Q: What does r2SCAN+rVV10 and r2SCAN give for NiAs-type MgTe?
A: The position of the strongest infrared absorption band is 182 cm⁻¹, the IIR of the strongest band is 609 km/mol, the total infrared absorption intensity is 928 km/mol and the highest polar longitudinal optical phonon frequency is 269 cm⁻¹.
As measured, MgTe (phase not stated) has a zone-centre LO phonon of 292 cm⁻¹ (300 K, Raman spectroscopy).

Q: What does r2SCAN+U and HSE06 give for orthorhombic FeY3O6 in Cmc21, #36?
A: The position of the strongest infrared absorption band is 319 cm⁻¹, the IIR of the strongest band is 1250 km/mol, the total infrared absorption intensity is 7926 km/mol and the highest polar longitudinal optical phonon frequency is 694 cm⁻¹.

Task: estimate the r2SCAN+U and PBEsol+U result for monoclinic Al4CoB2O10 in P21/c, #14.
Answer: position of the strongest infrared absorption band 1043 cm⁻¹, IIR of the strongest band 1928 km/mol, total infrared absorption intensity 14049 km/mol and highest polar longitudinal optical phonon frequency 1174 cm⁻¹

Task: estimate the r2SCAN+rVV10 and r2SCAN result for chalcopyrite-ordered GaInAs2.
Answer: position of the strongest infrared absorption band 251 cm⁻¹, IIR of the strongest band 298 km/mol, total infrared absorption intensity 819 km/mol and highest polar longitudinal optical phonon frequency 275 cm⁻¹
Experimentally, Ga0.5In0.5As (alloy, F-43m) has a zone-centre LO phonon of 33.8 meV (film, 300 K, GaAs-like mode, infrared reflection).

Q: What does r2SCAN+U and HSE06 give for hexagonal FeYO3 in P63/mmc, #194?
A: The position of the strongest infrared absorption band is 336 cm⁻¹, the IIR of the strongest band is 2592 km/mol, the total infrared absorption intensity is 4558 km/mol and the highest polar longitudinal optical phonon frequency is 729 cm⁻¹.

Q: What does r2SCAN+rVV10 and r2SCAN give for rhombohedral DyTlTe2 in R-3m, #166?
A: The position of the strongest infrared absorption band is 106 cm⁻¹, the IIR of the strongest band is 511 km/mol, the total infrared absorption intensity is 760 km/mol and the highest polar longitudinal optical phonon frequency is 161 cm⁻¹.

Task: estimate the r2SCAN result for monoclinic RhCa2SbO6 in P21/c, #14.
Answer: position of the strongest infrared absorption band 586 cm⁻¹, IIR of the strongest band 1288 km/mol, total infrared absorption intensity 7815 km/mol and highest polar longitudinal optical phonon frequency 701 cm⁻¹

Task: estimate the r2SCAN result for tetragonal GaCuSr2O3S in P4/nmm, #129.
Answer: position of the strongest infrared absorption band 313 cm⁻¹, IIR of the strongest band 1302 km/mol, total infrared absorption intensity 4659 km/mol and highest polar longitudinal optical phonon frequency 687 cm⁻¹

Q: What does r2SCAN and HSE06 give for CuGeO3 in P21/c?
A: The position of the strongest infrared absorption band is 546 cm⁻¹, the IIR of the strongest band is 708 km/mol, the total infrared absorption intensity is 3134 km/mol and the highest polar longitudinal optical phonon frequency is 816 cm⁻¹.

Q: What does r2SCAN give for trigonal CdMg4S5 in P3m1, #156?
A: The position of the strongest infrared absorption band is 333 cm⁻¹, the IIR of the strongest band is 1086 km/mol, the total infrared absorption intensity is 3651 km/mol and the highest polar longitudinal optical phonon frequency is 423 cm⁻¹.

Q: What does r2SCAN give for tetragonal ZnCa2N2 in I4/mmm, #139?
A: The position of the strongest infrared absorption band is 293 cm⁻¹, the IIR of the strongest band is 1889 km/mol, the total infrared absorption intensity is 4381 km/mol and the highest polar longitudinal optical phonon frequency is 794 cm⁻¹.

Task: estimate the r2SCAN result for monoclinic Cs2C2O4 in P21/c, #14.
Answer: position of the strongest infrared absorption band 1570 cm⁻¹, IIR of the strongest band 1194 km/mol, total infrared absorption intensity 3378 km/mol and highest polar longitudinal optical phonon frequency 1623 cm⁻¹

Task: estimate the r2SCAN+rVV10 and r2SCAN result for orthorhombic PdRb2Se2 in Immm, #71.
Answer: position of the strongest infrared absorption band 227 cm⁻¹, IIR of the strongest band 195 km/mol, total infrared absorption intensity 375 km/mol and highest polar longitudinal optical phonon frequency 244 cm⁻¹

Task: estimate the r2SCAN+rVV10 and r2SCAN result for orthorhombic Cs2S5 in P212121, #19.
Answer: position of the strongest infrared absorption band 497 cm⁻¹, IIR of the strongest band 119 km/mol, total infrared absorption intensity 511 km/mol and highest polar longitudinal optical phonon frequency 512 cm⁻¹

Q: What does r2SCAN give for monoclinic Tb2Te4O11 in C2/c, #15?
A: The position of the strongest infrared absorption band is 559 cm⁻¹, the IIR of the strongest band is 1832 km/mol, the total infrared absorption intensity is 14679 km/mol and the highest polar longitudinal optical phonon frequency is 817 cm⁻¹.

Q: What does r2SCAN give for zinc-blende AlP?
A: The position of the strongest infrared absorption band is 439 cm⁻¹, the IIR of the strongest band is 1024 km/mol, the total infrared absorption intensity is 1024 km/mol and the highest polar longitudinal optical phonon frequency is 500 cm⁻¹.
Experimentally, AlP (F-43m) has a zone-centre LO phonon of 62.1 meV (zincblende).